Calculated properties

We ran DFT-r2SCAN on CuAg3 (P63/mmc) and found that its calculated energy gap is 0.00 eV.
When Mn4AlGa3Ge4 (I4mm, #107) is calculated with SOGGA, the E_form is -0.21 eV/atom.
We ran DFT-HSE06 on the neutral Zn_Ag defect (site 4 of 4) in Ag9Zn2Ga (P4/mmm, #123) (24-atom supercell, referenced to the pure elements) (remark: doubtful: it includes the strain energy of another functional's geometry) and found that its ΔEf is -0.14 eV.
When I substituting for Se in Be3ZnSe4 (P-43m) (1 in 32) is calculated with MACE-MPA-0 (machine-learned potential), the ΔE_sub is 1.25 eV.
We ran MN15-L on Cu6TaVTe8 (P-4m2, #115) and found that its calculated largest energy gap near the Fermi level is 0.914 eV and its calculated highest occupied to lowest unoccupied eigenvalue gap is 0.914 eV.
We ran AM05 on the (110) surface of Pd2AgSb (Fm-3m) (6.8 Å film) (remark: doubtful) and found that its density of states within about 0.2 eV of the Fermi energy is 0.491 states/eV per atom.
When a neutral O vacancy (next to 2 Bi) in Ba3FeBi2O9 (P-3m1) (30-atom cell, from the pure elements) is calculated with DFT-PBEsol, the ΔEf is 1.55 eV.
We ran DFT-r2SCAN on MgAg2SiS4 (Fmm2, #42) and found that its strong-absorption onset (α = 10 μm⁻¹) is 3.541 eV, its optical reflectance for 589 nm light is 19.16 %, its real part of the complex refractive index at 589 nm is 2.557, its optical extinction coefficient at a wavelength of 589 nm is 0.025, its real part of the complex refractive index at 193 nm is 2.366 and its optical extinction coefficient at a wavelength of 193 nm is 1.384.
We ran r2SCAN+SOC on a vanadium substitutional on tungsten (14-fold site) in Ta3W4Cr (P4/mmm, #123) (1 of 16 replaced) and found that its density of states within about 0.4 eV of the Fermi energy is 0.626 states/eV per atom.
When the Ni_Rh defect in RhIrAl4 (P4/mmm, #123) (1 of 4 replaced) is calculated with vdW-DF2 (remark: doubtful: it includes the strain energy of another functional's geometry), the ΔE_sub is 0.90 eV.
When the (100) Mg3Zn2 surface (Immm, #71) (6.6 Å slab) is calculated with DFT-r2SCAN (remark: doubtful), the density of states within about 0.2 eV of the Fermi energy is 0.419 states/eV per atom.
We ran HSE06+D3 on a nanosheet of Hf3Ti2Se10 (C2/m, #12) (1-layer-thick film) and found that its calculated smallest direct gap is 0.752 eV.